Simulation summary

CSi3 (space group Cm) by r2SCAN meta-GGA -> mean nearest-neighbour (NN) distance of carbon for a coordination number of 4 1.961 Å